Compound & Space group & Case & Functional & Remark & Result \\
\hline
α-cristobalite SiO2(101) with 4.9 single silanols per nm² & - & etch step (*O)3Zr(OH) + HF(g) + H2O(g) → (*O)3ZrF + H2O(g) + H2O(g) (HF replacing OH, with H2O as the proton's relay; Zr in place of the reacting Si atom), 1.63 nm² cell & r²SCAN+rVV10 & - & pre-reaction highest occupied energy level of the slab with respect to vacuum -8.20 eV; vacuum-referenced lowest unoccupied eigenvalue of the slab prior to the step -1.87 eV; highest occupied energy level of the slab relative to vacuum after the reaction step and removal of any gaseous product -8.23 eV; vacuum-aligned lowest unoccupied level of the product slab, free of gaseous products -1.77 eV \\
Si(100)-(2×1), with one H on each dimer atom & - & etch step (*Si)2(*SiH)SiF + HF(g) + H2O(g) → (*Si)2SiF2 + *SiH2 + H2O(g) (HF breaking the Si-Si dimer bond, with H2O as the proton's relay; doped with As; As in place of a subsurface Si, two bonds from the site), 1.18 nm² cell & r²SCAN+rVV10 & a state is metallic, and so sensitive to the k-mesh; the saddle covers only part of the step & ZPE correction to the activation energy from the adsorbed state -0.04 eV; zero-point energy difference, transition state minus isolated reactants 0.12 eV \\
In-Ga-Zn oxide (amorphous, 3:1:2 metal atomic ratio) & - & Zn atom (bonded to 4 O; 2.34 Å from the defect) at interstitial H (charge -1; as H on metal; nearest metals In at 1.8 Å, Ga at 2.2 Å, Zn at 2.3 Å, In at 3.1 Å and In at 3.3 Å) & r²SCAN & not checked against measurements; a learned potential made the glass; usually not the lowest form at this charge; without the cell's charged background, about 0.2 eV higher per unit of positive charge; with the core hole its sign may differ & Zn 1s binding energy shift in the initial-state approximation, relative to the Zn mean in the pristine film -0.05 eV; initial-state ΔBE(Zn 1s) vs. the same atom without the defect -0.13 eV \\
bare Co(0001) surface & - & reaction Mo(NMe2)4 → C8H23MoN4* + H* (by C-H scission; Mo(NMe2)4 = tetrakis(dimethylamido)molybdenum), supercell area 0.84 nm², p$_{gas}$ = 10 Pa & transition-state theory on optB88-vdW//r²SCAN+rVV10 & r2SCAN+rVV10 missed its lab check on sticking probabilities; crowded by its periodic images; with estimated vibrations & E$_{a}$(from adsorbed state, 250 °C) in the Arrhenius rate law 0.65 eV; lg(k/s⁻¹) for the reaction starting from the adsorbed state, 250 °C 7.3; base-10 logarithm of the reverse rate coefficient in s⁻¹ at 250 °C 2.3; log10 γ (γ = reaction probability per collision) at 250 °C 0.0 \\
WN & Pm$\bar{3}$m, cubic & Co on the W site & r²SCAN & not checked against measurements & E$_{sol}$(Co), μ_Co = E$_{bulk}$(Co), μ_W = E$_{bulk}$(W) 2.05 eV \\
Ge & - & substitutional S atom, net spin moment: 1 μB for charge +1, 0 μB for charge 0 & DD-r²SCAN & it has rearranged away from the named sites; such values missed their lab check & E$_{rel}$ (q = 0, from the q = +1 geometry) 0.05 eV \\
the gas-phase reaction cyclo[CH(CH3)CH2CH2CH2CH2CH2] → cyclo[CH(CH3)CH2CH2CH2CHCH] + H2 & - & - & optB88-vdW//PBE0-D3(BJ) & not checked against measurements & 298 K enthalpy of reaction 107.4 kJ/mol \\
Cu & Fm$\bar{3}$m, cubic & substitutional-interstitial Ag-O pair (Ag on the Cu site), 4.03 Å pair in a 108-site cell, 1 host atom common to both first shells, O–Cu coordination number 6 & PBEsol on rescaled r²SCAN geometries & not checked against measurements & E$_{bind}$ (> 0 attractive, < 0 repulsive) 0.004 eV \\